Computed values

## gaseous [(CuH)2]⁻, doublet, anion of: copper monohydride dimer
ωB97X-D3(BJ) results
harmonic vibrational frequency of mode 1 of 6 (ascending order): 145 cm-1
harmonic vibrational frequency of mode 2 of 6 (ascending order): 394 cm-1
harmonic vibrational frequency of mode 3 of 6 (ascending order): 554 cm-1
harmonic vibrational frequency of mode 4 of 6 (ascending order): 1212 cm-1
harmonic vibrational frequency of mode 5 of 6 (ascending order): 1402 cm-1
harmonic vibrational frequency of mode 6 of 6 (ascending order): 1671 cm-1

## cubic Nb [Im3̄m], bound vacancy–oxygen pair, O next to 5 Nb, including the vacancy's formation, O taken from O2 gas
r2SCAN+rVV10 on rescaled r2SCAN geometries results
remark: not checked against measurements
energy of solution ΔE_sol (ZPE not included): -2.26 eV
E_sol incl. r2SCAN ZPE: -2.23 eV

## gas-phase dissociative ionization e⁻ + SrMe → Sr⁺ + CH3 + 2 e⁻
r2SCAN-D4//ωB97X-D3(BJ) results
remark: not checked against measurements
thermodynamic threshold (T = 0 K): 7.03 eV

## thermal atomic layer deposition of molybdenum on the Mo(110) surface using CpMo(CO)2(η³-C3H5) followed by HI and then H₂, doses: 10 Pa for 2 s then 100 Pa for 10 s then 100 Pa for 10 s, with 5 s purges
a mean-field microkinetic model on optB88-vdW//rev-vdW-DF2 (worse than guessing on published processes) results
remark: this model missed its lab check; the precursor already loosens a ligand as it lands; the model has no sink for the precursor's carbon, so any that stays limits growth; no growth of Mo, with solid C favoured; that may be false, as this functional puts deposition too far uphill
net Mo atom uptake per ALD cycle at 100 °C: 0.00 atoms/nm²
net Mo atom uptake per ALD cycle at 200 °C: 0.00 atoms/nm²
net Mo atom uptake per ALD cycle at 300 °C: 0.00 atoms/nm²
net Mo atom uptake per ALD cycle at 400 °C: 0.00 atoms/nm²

## N solute at the fcc Rh Σ5 (001) twist grain boundary, most stable site, one solute atom per 0.72 nm²
r2SCAN meta-GGA results
r_min(N–Rh) measured from the solute: 1.95 Å
net Bader charge of the N solute: -0.87 e
V_Vor(N solute): 9.1 Å^3

## a-SiO₂ with CH₃ bonded to surface Si at 4.1 groups/nm², intact adsorbed Hf(OMe)4, coverage 0.69 per nm²
r2SCAN on r2SCAN+rVV10 geometries results
remark: one small patch, and a learned potential made the glass
vacuum-level shift upon adsorption (vs. the adsorbate-free surface): -0.54 eV

## silicon (amorphous, hydrogenated, 10 at.% H, cell formula H₁₂Si₁₀₈), reaction Si-H + HF → Si-F + H2 of one molecule with one Si-H bond, at one 1.5 Å bond picked as typical, with the attacked Si bonded to H at 1.50, Si at 2.35, Si at 2.36 and Si at 2.36 Å, and the leaving H to 1 Si
transition-state theory on r2SCAN+rVV10 results
remark: not checked against measurements; a learned potential made the glass; no tunnelling or back reaction
log₁₀ A (pre-exponential factor A in s⁻¹, with zero-point correction, 25 °C): 13.2
base-10 logarithm of the unimolecular rate constant in s⁻¹ for reaction of the pre-reactive complex at 400 °C: 0.8
log₁₀ A (pre-exponential factor A in s⁻¹, with zero-point correction, 400 °C): 12.6
base-10 logarithm of the unimolecular rate constant in s⁻¹ for reaction of the pre-reactive complex at 900 °C: 5.6
log₁₀ A (pre-exponential factor A in s⁻¹, with zero-point correction, 900 °C): 12.4

## a-SiN:H ([H] = 20 at.%, cell composition Si₄₄N₆₂H₂₆), reaction Si-N + H2S → Si-SH + H-N of one molecule with one Si-N bond, at one 1.75 Å bond picked as typical, with the attacked Si bonded to 4 N, and the leaving N to 3 Si at angles of 112° and 124° to the bond
r2SCAN on r2SCAN+rVV10 geometries results
remark: the same calculation in r2SCAN+rVV10 missed its lab check on reaction energies; the glass is a bond-switching model; other bonds change too; the attacked bond doesn't fully break
ΔE_rxn (vs. free molecule + empty glass, negative = favourable): 5.80 eV

## α-Al2O3 [R-3c], interstitial Au
r2SCAN with HSE06 band edges results
remark: a lower state may be missing; spin-orbit coupling matters here, and is left out; less sure for a partly filled d or f shell; the carriers may be the host's own; the host's gap may be too narrow; the guest may have taken a host atom's site
transition level ε(2+/+) measured from the VBM: 3.10 eV
transition level ε(2+/+) measured down from the CBM: 5.01 eV
transition level ε(+/-) measured from the VBM: 5.67 eV
transition level ε(+/-) measured down from the CBM: 2.44 eV

## aqueous cleavage of the Si-O bond of Si(CH(CH3)2)(OH)2-OSiH3 (a cluster model of a low-k film or a silane's monolayer) by acid hydrolysis with H3O⁺, 3 further explicit waters, etchant at 1 mol/L, associative path
r2SCAN-D4/SMD//B3LYP-D4 results
remark: this method missed its lab check; the change with temperature is unreliable; probably too high, as the hydronium must stay beside the bond
common logarithm of the transition-state theory (TST) rate per bond per second in 1 molar etchant at 80 °C: -2.7
common logarithm of the transition-state theory (TST) rate per bond per second in 1 molar etchant at 160 °C: -1.7

## cubic SiC (3C, F-43m) doped with 7.6×10²⁰ cm⁻³ P (1.56% of the Si sites), periodic array of neutral dopants, at the undoped r2SCAN lattice, no spin-orbit coupling
r2SCAN meta-GGA results
remark: not checked against measurements
Fermi energy above the conduction band edge for jellium doping of the pure host to the same electron density: 0.422 eV

## Ta3Be2 [P4/mbm], (100) top surface, current along [001], single crystal with fully diffuse surfaces
r2SCAN + a Boltzmann size-effect model results
remark: not checked against measurements; its bulk resistivity comes from a calculation that missed its lab check; the phonons aren't converged
resistivity at 295 K for a film thickness of 5 nm: 26.6 μΩ·cm
resistivity at 295 K for a film thickness of 10 nm: 23.9 μΩ·cm
resistivity at 295 K for a film thickness of 20 nm: 22.6 μΩ·cm